Computed values

Compound, Space group, Method, Volume [Å³/atom]
VAl8, No. 139, DFT-r2SCAN, 15.7
C10H6Br2O, P212121, r2SCAN+rVV10, 11.8
Rb2K2P3, No. 63, r2SCAN+rVV10, 31.5
Sc2Co3Pt, No. 194, DFT-r2SCAN, 14.7